DFT results

rMS-RPBEl gives a neutral Ag interstitial in Ca4MgAg (space group P4/mmm) (24-atom cell) a density of electronic states g(E) within roughly 0.4 eV on either side of the Fermi level of 0.807 states/eV per atom.

r2SCAN+SOC gives the neutral H interstitial in ordered Zr₀.₇₅Ti₀.₂₅N (space group Cmmm, #65) (32-site supercell) a density of electronic states g(E) within roughly 0.4 eV on either side of the Fermi level of 0.350 states/eV per atom.

HSE06 gives a substitutional Ga impurity at the Sn site in Sn₂Ag₄Se₅ (space group C2/m, #12) (1 out of 6) a density of electronic states g(E) within roughly 0.4 eV on either side of the Fermi level of 0.356 states/eV per atom.

GGA-PBEsol predicts that Rh₃WMg₂ (space group P4/mmm, #123) has a density of electronic states g(E) within roughly 0.4 eV on either side of the Fermi level of 0.614 states/eV per atom.

vdW-DF2 predicts that a substitutional P impurity at the C site in Sc₄GeC₂Bi (space group P-6m2, #187) (1 out of 8) (remark: doubtful: the cells may differ in a second way, such as a distortion that only some of them made, so their differences needn't come from the stated change) has a density of electronic states g(E) within roughly 0.4 eV on either side of the Fermi level of 0.339 states/eV per atom.

HSE06 predicts that the neutral Mg vacancy in PdMg₂Sr (space group Cmcm, #63) (32-site supercell) has a density of electronic states g(E) within roughly 0.4 eV on either side of the Fermi level of 0.463 states/eV per atom.

GGA-PBEsol gives a neutral Sr-on-Ca antisite (next to 3 Ca, 1 Sr and 12 Zn) in SrCa3Zn8 (space group P3m1) (36-atom cell) a density of electronic states g(E) within roughly 0.4 eV on either side of the Fermi level of 0.477 states/eV per atom.

TM gives ordered Ta₂.₅Nb₁.₅N₃ (space group C2/m, #12) a density of electronic states g(E) within roughly 0.4 eV on either side of the Fermi level of 0.351 states/eV per atom.

r²SCAN gives a neutral Ru-on-La antisite defect (17-fold site) in Zn₉Ru₂La₃ (space group C2/m, #12) (28-site supercell) a density of electronic states g(E) within roughly 0.4 eV on either side of the Fermi level of 0.554 states/eV per atom.

When Pt3Fe (Pm-3m) is measured, the ordered moment is 3.3 μB (for Fe). HSE12 predicts that Pt₃Fe (space group P4/mmm, #123) has a density of electronic states g(E) within roughly 0.4 eV on either side of the Fermi level of 0.428 states/eV per atom and a largest single-site spin moment (m_max) of 3.989 Bohr magnetons.

GGA-PBEsol gives Ru2CoAl3 (space group P4/nmm) a density of electronic states g(E) within roughly 0.4 eV on either side of the Fermi level of 0.684 states/eV per atom, a polycrystalline shear modulus in the Voigt-Reuss-Hill approximation of 115.4 GPa, a Young's modulus (Voigt–Reuss–Hill average) of 292.4 GPa, an elastic stiffness coefficient c11 of 375.5 GPa, an elastic stiffness coefficient c12 of 105.2 GPa and an elastic stiffness coefficient c13 of 145.8 GPa.

HSE06 gives Pt2Al (space group I4/mmm) a density of electronic states g(E) within roughly 0.4 eV on either side of the Fermi level of 0.299 states/eV per atom.

r²SCAN gives Rh₃IrCr₁₂ (space group Fm-3, #202) a density of electronic states g(E) within roughly 0.4 eV on either side of the Fermi level of 1.366 states/eV per atom and a mixing enthalpy with respect to Pm-3n Cr₃Ir and Pm-3n Cr₃Rh of -0.765 meV atom⁻¹.

GGA-PBEsol gives a neutral Co-on-Ni antisite defect in Ni₂CoRb₂S₄ (space group Fmmm, #69) (36-site supercell) a density of electronic states g(E) within roughly 0.4 eV on either side of the Fermi level of 0.338 states/eV per atom, a degree of spin polarisation around E_F of -66.00 %, a net spin magnetisation per cell of 5 Bohr magnetons and a largest single-site spin moment (m_max) of 0.892 Bohr magnetons.

r2SCAN-L predicts that PdPt₄MnAs (space group P4/mmm, #123) has a density of electronic states g(E) within roughly 0.4 eV on either side of the Fermi level of 0.402 states/eV per atom, a degree of spin polarisation around E_F of 27.60 % and a largest single-site spin moment (m_max) of 4.070 Bohr magnetons.

r²SCAN gives Bi substituting for Pt (next to 1 S, 2 Se and 3 Te) in Pt2S2SeTe (space group Cm) (1 in 12) a density of electronic states g(E) within roughly 0.4 eV on either side of the Fermi level of 0.183 states/eV per atom.